Simulation summary

r²SCAN with HSE06 band edges gives interstitial Sr in Sr3WN4 (Pmn21) (in the growth that favours it most) (remark: further charges may be stable) an energy of defect formation with the Fermi level at the gap centre of 1.65 eV.
r²SCAN with HSE06 band edges predicts that Ba(Rb) in rubidium indium sulfide (RbIn5S8) (C2/m) (in the growth that favours it most) has an energy of defect formation with the Fermi level at the gap centre of -0.02 eV.
r²SCAN+rVV10 with HSE06 band edges gives Li on Cd's site in CsCdBr3 (P63/mmc) (in the growth that favours it most) (remark: further charges may be stable) an energy of defect formation with the Fermi level at the gap centre of 0.17 eV.
r²SCAN with HSE06 band edges predicts that In(Y) in yttrium indium sulfide (YIn3S6) (P2_1/m) (in the growth that favours it most) has an energy of defect formation with the Fermi level at the gap centre of 1.08 eV.